Computed values

Formula & Symmetry & System & Method & Remark & Result & experimental value \\
\hline
RuPt & P4/mmm, #123 & - & PBEsol & - & atomic volume 14.1 Å^3/atom & - \\
RuCu$_3$Al$_8$ & C222, #21 & - & r²SCAN & - & first-shell Cu bond distance (max.) 2.603 Å & - \\
RhCuZn$_4$ & C2/m, #12 & - & r²SCAN & - & B$_0$ 138 GPa & - \\
ordered HgSe$_{0.75}$S$_{0.25}$ & Pm, #6 & - & r2SCAN+D4 & doubtful: the cells may differ in a second way, such as a distortion that only some of them made, so their differences needn't come from the stated change & R(589 nm) 30.14 % & - \\
TiSn3SSe7 & Pm & -1.6% biaxial strain in the (001) plane & r2SCAN+rVV10 & - & N(E) within ~0.4 eV of E$_F$ 0.258 states/eV per atom; total energy per atom referenced to zero strain 4.983 meV per atom; average in-plane stress (tensile positive) -2.070 GPa & - \\
CaFeTeO$_6$ & P312, #149 & spins up-up-down & r²SCAN & - & largest single-site spin moment (m$_{max}$) 1.818 μ_B & - \\
BaAlO3 & Pm-3m & - & TPSS & - & atomic volume 12.0 Å^3/atom & - \\
Mg$_2$AgO$_6$I & R3, #146 & R3 order with 88% unlike pairs & HSE06 & doubtful: it includes the strain energy of another functional's geometry & E − E(R3 order, 100% unlike pairs) 15.82 meV per atom & - \\
LaAlSiO & P63mc & - & HSE06 & - & computed energy band gap 0.95 eV & - \\
In$_2$Al$_5$P$_5$Sb$_2$ & R3m, #160 & -1.5% uniaxial strain along [11-20] & PBEsol & - & atomic volume 24.0 Å^3/atom & - \\
MAX-phase niobium gallium carbide & - & -1% uniaxial strain along [0001] & PBEsol+DMFT & - & computed energy band gap 0.00 eV & - \\
WRuCoAl$_9$ & R3, #146 & - & PET-OMat-S (machine-learned potential) & - & C$_{44}$ 74.95 GPa; Poisson's ratio (Hill) 0.345; longitudinal wave velocity of the polycrystalline aggregate 5.945 km s⁻¹; v$_t$ (polycrystal) 2.892 km s⁻¹; Debye temperature (elastic) 394.7 K & - \\
ThBi & Pm$\bar{3}$m, #221 & - & PBEsol & - & atomic volume 29.3 Å^3/atom & - \\
cesium silver bismuth bromide double perovskite & - & +3% biaxial strain in the (111) plane & HSE06@PBE & - & computed energy band gap 2.02 eV & unstrained Cs2AgBiBr6 (double perovskite, Fm-3m): band gap = 1.95 eV (single crystal, indirect) \\
GaBNSb & P3m1 & - & PET-OMAD-S (machine-learned potential) & doubtful: it includes the strain energy of another functional's geometry & formation energy per atom 0.12 eV per atom & - \\
NaAg$_2$AlF$_6$ & Fm$\bar{3}$m, #225 & at 1.5 GPa & r²SCAN & doubtful & directional harmonic mean hole mass ⟨1/m$_h$*⟩⁻¹ 3.081 m₀ & - \\
TaW3Se8 & P-6m2 & +2% uniaxial strain along [11-20], other dimensions held & GFN1-xTB (tight binding) & - & N(E) within ~0.4 eV of E$_F$ 0.320 states/eV per atom; total energy per atom referenced to zero strain 3.673 meV per atom; uniaxial stress (+ tensile, − compressive) 3.091 GPa & - \\
SrAg$_2$Si$_2$ & I4/mmm, #139 & +2% biaxial strain in the (001) plane, other dimensions held & PBEsol & - & N(E) within ~0.2 eV of E$_F$ 0.315 states/eV per atom; total energy per atom referenced to zero strain 7.944 meV per atom; average in-plane stress (tensile positive) 3.171 GPa & - \\
Ca$_4$AgAuO$_6$ & Cmcm, #63 & at 20 GPa & r²SCAN & - & computed energy band gap 1.61 eV & - \\
zinc nitride (Zn$_3$N$_2$) & Fmmm, #69 & -2.4% uniaxial strain along [001] & PBEsol & doubtful: it relaxed to a cell whose proportions differ from the given one's by over 8% & atomic volume 11.4 Å^3/atom & - \\
InSnCu$_2$ & P$\bar{6}$m2, #187 & - & RPA@r2SCAN & - & E − E(P$\bar{3}$m1 order, 50% unlike pairs) -3.770 meV per atom & - \\
Hf$_2$Ti$_2$N & Cmmm, #65 & - & r²SCAN & - & formation energy per atom -0.82 eV per atom & - \\
Cr8InGa & P4/m & +1.5% shear strain between [110] and [001] & r²SCAN & - & N(E) within ~0.2 eV of E$_F$ 0.099 states/eV per atom; largest single-site spin moment (m$_{max}$) 2.353 μ_B & - \\
SrPtGa2Si & I4mm & at 10 GPa & MS2 & - & N(E) within ~0.2 eV of E$_F$ 0.361 states/eV per atom & - \\